formula & symmetry & system & functional & remark & result \\
\hline
monolayer HfOCl$_{2}$ in the NbOI$_{2}$ structure & - & lowest form kept from a search in a 2×1 cell, on the polar form's lattice, space group Pmma & r2SCAN+rVV10 & not checked against measurements; it has no polar well; only roughly relaxed, and may have returned to the polar or another known form & relative energy vs. the polar state -26.00 meV per 8-atom cell; magnitude of the electrostatic potential step across it 0.00 V; vertical centre-to-centre distance between the highest and lowest atoms 3.47 Å \\
(CH3)2NNH2(ads) → CH3N(CH2)NH2(ads) + H(ads) on Ru(0001) with 1.3 nm⁻² of preadsorbed hexafluoroacetylacetonate & - & 1.59 nm² cell, hfac: hexafluoroacetylacetonate & r2SCAN+rVV10//rev-vdW-DF2 & the same calculation in rev-vdW-DF2 missed its lab check on clean surfaces' barriers & activation barrier relative to the adsorbed reactant 0.58 eV \\
reaction Hf(HN(CH3)2)(N(CH3)2)(NH2)* → Hf(N(CH3)2)(NH2)* + HN(CH3)2* on Hf/N-terminated HfN(100) & - & - & harmonic transition-state theory on RPBE//rev-vdW-DF2 & the barrier may be too low, as DFT didn't follow the whole path & log10 k$_{fwd}$ (s⁻¹) at 200 °C 7.8; log10 k$_{fwd}$ (s⁻¹) at 300 °C 8.7; log10 k$_{fwd}$ (s⁻¹) at 400 °C 9.4; log10 k$_{b}$ (s⁻¹ per site, unit coverages) at 300 °C 9.8 \\
CuAu-type As$_{2}$GaIn & - & S–vacancy defect pair (SAs–VIn), In and Ga in alternate (001) planes (the real alloy is mostly random), charge -2, atom: S with 2 Ga at 2.39 Å and 1 In at 2.58 Å, part of the defect & r2SCAN ΔSCF & such values missed their lab check, which had only other elements; one k-point can split like atoms by about 0.3 eV & ΔE$_{B}$(S 2p) relative to S_As (q = +1) -1.06 eV; initial-state component of the S 2p XPS chemical shift, referenced to sulfur substituting for arsenic in the +1 charge state -1.19 eV; core-hole screening contribution to the S 2p binding-energy shift with respect to substitutional S_As with charge +1 0.13 eV \\
Si$_{2}$Zr & Cmcm & interstitial Fe ($\mathrm{Fe_{i}}$) diffusion, lattice parameters ordered b > a > c & RPBE on r2SCAN geometries & not checked against measurements & in-plane migration barrier, (010) plane 3.70 eV; E$_{m}$ (3D), upper bound 5.09 eV; transition-state solution energy of Fe, highest saddle, vs. elemental bulk Fe 2.76 eV \\
amorphous oxide with a metal composition of In:Ga:Zn = 3:2:1 & - & In atom (bonded to 5 O; to 6 O without the defect; 3.87 Å from the defect) at an O vacancy holding one H (charge -1; as H on metal; the missing O was bonded to 1 In, 1 Ga and 2 Zn; nearest metals Ga at 1.8 Å, Zn at 2.1 Å, In at 2.4 Å, Zn at 2.7 Å and Ga at 3.2 Å) & DFT (r2SCAN) & not checked against measurements; a learned potential made the glass; it may ionize in a larger cell; metals trap two of the electrons, and in HSE06 such forms are almost never as stable as charge +1; without the cell's charged background, about 0.2 eV higher per unit of positive charge; with the core hole its sign may differ & In 1s BE shift (initial state only) vs. mean In BE of the defect-free film 0.38 eV; initial-state In 1s core-level shift (CLS) from the same atom's binding energy in the pristine structure 0.39 eV \\
BaF$_{2}$(111) & - & reaction Ba* + 2 F* + 2 H(Me2amd)(g) → Ba vacancy + Ba(Me2amd)2(g) + 2 HF(g) (Me2amd = N,N'-dimethylacetamidinate) at a top Ba atom (originally bonded to 7 F), 1.48 nm² surface cell & HSE06-D3(BJ)//r2SCAN+rVV10 & r2SCAN+rVV10 missed its lab check on which materials etch & total reaction energy per atom removed 7.14 eV \\
amorphous In-Ga oxide (In:Ga = 1:5) & - & O atom (bonded to 3 Ga; 3.16 Å from the defect) at interstitial H (charge -1; as a hydroxyl; nearest metals Ga at 2.6 Å, In at 2.7 Å, Ga at 2.8 Å, Ga at 2.9 Å and Ga at 3.2 Å) & DFT (r2SCAN) & such values missed their lab check; a learned potential made the glass; metals trap two of the electrons, and in HSE06 such forms are almost never as stable as charge +1; includes a lasting rearrangement of the glass & ¹⁷O quadrupole coupling constant (C_Q) 5.52 MHz; quadrupolar asymmetry parameter η$_{Q}$ 0.24 \\
amorphous oxide with a metal composition of In:Ga:Zn = 1:1:2 & - & O atom (bonded to 2 In and 1 Zn; to 3 In without the defect; 2.96 Å from the defect) at interstitial H (charge -1; as H on metal; nearest metals Zn at 1.6 Å, Ga at 1.8 Å, Zn at 2.9 Å, Ga at 3.0 Å and Ga at 3.3 Å) & DFT (r2SCAN) & not checked against measurements; a learned potential made the glass; usually not the lowest form at this charge; includes a lasting rearrangement of the glass; without the cell's charged background, about 0.2 eV higher per unit of positive charge; with the core hole its sign may differ & O 1s BE shift (initial state only) vs. mean O BE of the defect-free film -0.94 eV; initial-state O 1s core-level shift (CLS) from the same atom's binding energy in the pristine structure -0.57 eV \\
Au adatom on Al(100) & - & - & RPBE & the same calculation in r2SCAN+rVV10 missed its lab check on barriers & minimum activation energy for surface diffusion by hopping 0.744 eV; energy barrier for the exchange mechanism with a surface atom 0.420 eV \\
sapphire (Al$_{2}$O$_{3}$) & - & C–Zr defect pair (CAl–ZrAl), charge +1, spin 1/2, about C3 symmetry, nucleus: O with 1 C at 1.39 Å and 3 Al at 1.96 to 2.21 Å, 1.39 Å from the atom with the most spin, mean of 3 alike & r2SCAN on HSE06 geometries & this charge is never the stable one; in a test radical the isotropic part was over 25% off the all-electron value & ¹⁷O A$_{iso}$ -42.8 MHz; axial component of the ¹⁷O hyperfine tensor, (A∥ − A$_{iso}$)/2 -12.7 MHz \\
amorphous oxide with a metal composition of In:Ga:Zn = 2:1:2 & - & O atom (bonded to 3 In; 3.17 Å from the defect) at an O vacancy holding two H (charge +2; as one H on metal and a hydroxyl; the missing O was bonded to 1 In, 1 Ga and 1 Zn; nearest metals Ga at 1.7 Å, In at 2.3 Å, Zn at 2.4 Å, In at 3.3 Å and Zn at 3.4 Å) & HSE06 on r2SCAN geometries & such values missed their lab check; a learned potential made the glass & ¹⁷O quadrupole coupling constant (C_Q) 3.54 MHz \\
α-cristobalite SiO$_{2}$(101) at a hydroxyl coverage of 4.9 nm⁻² (one OH per silanol Si) & - & reaction O-H* + AsCl3 → O-AsCl2* + HCl (first ligand exchange), 1.63 nm² supercell & r2SCAN+rVV10 & charges from the smooth valence density & net charge on the reacting O atom from Bader analysis of the transition state -1.43 e; net charge on the reacting H atom from Bader analysis of the transition state 0.71 e; net charge on the reacting As atom from Bader analysis of the transition state 1.42 e; net charge on the reacting Cl atom from Bader analysis of the transition state -0.57 e \\
clean Mo(110) & - & loss peak (mostly the umbrella of CH3 bonded to Mo and Si) in the infrared difference spectrum (after less before, reacting groups only, field normal to the surface, 20 cm-1 line width) of the step F* + SiMe3* → SiMe3F (earlier: SiMe3F dissociates at its bond to F), cell area 1.1 nm² & r2SCAN+rVV10 & such values missed their lab check in r2SCAN+rVV10; the product may have lower forms & harmonic frequency ω 1342 cm⁻¹ \\
Si(110) covered with hydrogen except at the reacting site & - & band of the bend of SiH bonded to three Si (2 modes per cell) beside the reacting site before the step SnH4(g) → SnH3* + H* (at two bonded surface atoms (bare Si and bare Si)), cell area 1.3 nm² & r2SCAN+rVV10 & not checked against measurements & IR intensity per cell with the field normal to the surface 1.2 km/mol \\
In-Zn-O in the amorphous phase (In:Zn at. ratio 5:1) & - & O atom (bonded to 3 In and 1 Zn; 3.66 Å from the defect) at interstitial H (charge +1; as a hydroxyl; nearest metals In at 2.6 Å, In at 2.6 Å, In at 2.6 Å, In at 2.8 Å and In at 3.4 Å) & DFT (r2SCAN) & such values missed their lab check; a learned potential made the glass & ¹⁷O quadrupole coupling constant (C_Q) 2.64 MHz; quadrupolar asymmetry parameter η$_{Q}$ 0.37 \\
reaction Mo((CH3)3CN)2(N(CH3)2)2* → Mo((CH3)3CN)(N(CH3)2)2* + (CH3)3CN* on Si-terminated tetragonal MoSi2(112) precovered with 4.8 Cl per nm² & - & surface cell area 1.65 nm² & rev-vdW-DF2 & this method missed its lab check on clean surfaces' barriers; the surface itself rearranges; the layer rearranges into a higher form than its reference, and a lower one may exist; only an estimate, as no saddle converged & activation barrier relative to the adsorbed reactant 2.42 eV; transition-state level on the energy profile, with the gas-phase reactant as zero 0.79 eV \\
3-atom Ag cluster on the hydroxylated m-HfO$_{2}$ ($\bar{1}$11) surface, with terminal and bridging OH coverages of 2.3 and 2.3 nm⁻² & - & not reacted with the substrate & rev-vdW-DF2 & the same calculation in r2SCAN+rVV10 missed its lab check & E$_{upright}$/heaped − E$_{flat}$ 0.20 eV \\
gaseous TiCl3(OEt) & - & name: trichloro(ethoxo)titanium & G0W0@ωB97X-D3(BJ)//ωB97X-D3(BJ) & not checked against measurements & binding energy of occupied level 13 counted down from the HOMO, degenerate levels counted once 21.3 eV; binding energy of occupied level 14 counted down from the HOMO, degenerate levels counted once 24.4 eV; binding energy of occupied level 15 counted down from the HOMO, degenerate levels counted once 24.8 eV; binding energy of occupied level 16 counted down from the HOMO, degenerate levels counted once 31.3 eV \\
Al$_{3}$Ti & I4/mmm & interstitial I ($\mathrm{I_{i}}$) diffusion, resting configuration: I on an Al site, Al pushed out, highest-energy saddle for in-plane (001) diffusion, I bonded to 5 Al and 3 Ti, Al atoms shifted from lattice positions & DFT (r2SCAN) & - & lower vibrational energy ħω of I perpendicular to the migration path (host atoms fixed) 20 meV; higher vibrational energy ħω of I perpendicular to the migration path (host atoms fixed) 20 meV \\
amorphous In-Zn oxide (In:Zn = 2:1) & - & O atom (bonded to 3 In; 3.66 Å from the defect) at interstitial H (charge +1; as a hydroxyl; nearest metals In at 2.7 Å, In at 2.8 Å, Zn at 2.8 Å, In at 2.9 Å and In at 3.1 Å) & DFT (r2SCAN) & such values missed their lab check; a learned potential made the glass & ¹⁷O quadrupole coupling constant (C_Q) 4.06 MHz; quadrupolar asymmetry parameter η$_{Q}$ 0.45 \\
AlN & - & Sc–H defect pair ($\mathrm{Sc_{Al}}$–$\mathrm{H_{i}}$), charge 0, spin 1/2, about Cs symmetry, nucleus: Sc with 1 H at 2.03 Å and 4 N at 2.05 to 2.11 Å, part of the defect, 2.03 Å from the atom with the most spin & r2SCAN on HSE06 geometries & transition-metal guests' couplings missed their lab check; this charge is never the stable one & isotropic ⁴⁵Sc hyperfine coupling constant A$_{iso}$ -8.50 MHz; anisotropic hyperfine constant b of ⁴⁵Sc (A∥ = a + 2b) 12.5 MHz \\
InAl7N8 & Cm & Se on N's site, an ordered alloy, on the 2a site with 4 Al neighbours at a mean 1.94 Å, with the pure elements as reservoirs & r2SCAN with HSE06 band edges & not converged with the cell's size; not checked against measurements & defect formation enthalpy with the Fermi energy at midgap 2.05 eV; most stable charge state with the Fermi level at midgap 1 e \\
zinc-blende GaP & F-43m & Ru on Ga's site, charge -1, spin 1, about C3v symmetry, nucleus: Ru with 4 P at 2.27 to 2.32 Å, part of the defect and with the most spin & PBEsol on HSE06 geometries & not checked against measurements; the ground state is unsure & ¹⁰¹Ru quadrupole coupling constant C$_{Q}$ 157 MHz \\
reaction Cl2* → 2 Cl* on Si-terminated C49-TiSi2(021) (axes a < c < b) & - & - & harmonic transition-state theory on optB88-vdW//rev-vdW-DF2 & the same calculation in rev-vdW-DF2 missed its lab check on barriers; no saddle, as the path falls straight to the products; a reactant or product has no intact minimum & log10 k$_{b}$ (s⁻¹ per site, unit coverages) at 300 °C -24.5 \\
bare Ge(001) slab with the (2×1) reconstruction & - & band of the symmetric As-H stretch of AsH2 bonded to Ge (one mode per cell) at the reacting site after the step AsH3(g) → AsH2* + H* (at the two atoms of one dimer (bare Ge and bare Ge)), cell area 2.6 nm² & r2SCAN+rVV10 & not checked against measurements; the product may have lower forms & IR intensity per cell with the field normal to the surface 0.1 km/mol \\
bond scission of adsorbed CH$_{2}$CCH$_{2}$O that gives CH$_{2}$CCH$_{2}$* and O* on cobalt (0001) & - & - & harmonic transition-state theory on optB88-vdW//rev-vdW-DF2 & the same calculation in rev-vdW-DF2 missed its lab check on barriers; the program warned about an electronic state & log10 k$_{b}$ (s⁻¹ per site, unit coverages) at 300 °C 3.3 \\
SiH$_{2}$I$_{2}$ adsorbed on H-terminated 4H-SiC(0001), with one H on each top Si atom & - & 1.02 intact molecules per nm² & r2SCAN+rVV10 & not checked against measurements & E$_{ad}$ (negative values indicate attraction to the surface) -0.31 eV \\
Ga-Zn-O in the amorphous phase (Ga:Zn at. ratio 5:1) & - & Ga atom (bonded to 4 O; 3.41 Å from the defect) at an O vacancy with one H 2.2 Å away (charge -1; as H on metal; the missing O was bonded to 2 Ga and 1 Zn; the metals nearest to the vacant site are Ga at 1.6 Å, Ga at 1.7 Å, Zn at 2.4 Å, Ga at 3.0 Å and Ga at 3.1 Å) & HSE06 on r2SCAN geometries & such values missed their lab check; a learned potential made the glass; metals trap two of the electrons & ⁷¹Ga quadrupolar coupling constant C_Q 11.3 MHz \\
initially bare rutile GeO2(110), after replacing 5.6 O per nm² by S & - & reaction O(surface) + 1/2 S2(g) → S(surface) + 1/2 O2(g), 1.07 nm² surface cell & r2SCAN+rVV10 & not checked against measurements; a rebuilt layer, which a real surface needn't reach; sensitive to the slab's thickness & ΔE$_{r}$ averaged over coverage from 0 to this value 1.74 eV \\
Ga-Zn-O in the amorphous phase (Ga:Zn at. ratio 1:2) & - & O atom (bonded to 4 Zn; 3.06 Å from the defect) at interstitial H (charge +1; as a hydroxyl; nearest metals Ga at 2.4 Å, Zn at 2.5 Å, Zn at 2.5 Å, Zn at 2.7 Å and Zn at 2.7 Å) & HSE06 on r2SCAN geometries & such values missed their lab check; a learned potential made the glass; includes a lasting rearrangement of the glass & ¹⁷O quadrupole coupling constant (C_Q) -1.65 MHz \\
In-Ga-O in the amorphous phase (In:Ga at. ratio 1:2) & - & O atom (bonded to 1 In and 3 Ga at 1.95 to 2.24 Å), pristine structure from quench run 6 & DFT (r2SCAN) & such values missed their lab check; a learned potential made the glass & ¹⁷O quadrupole coupling constant (C_Q) -2.40 MHz; quadrupolar asymmetry parameter η$_{Q}$ 0.22 \\